Calculated properties

Compound; Space group; Theory; Bulk modulus [GPa]
Cd4Zn2S5Te; P3m1; Stillinger-Weber (force field); 73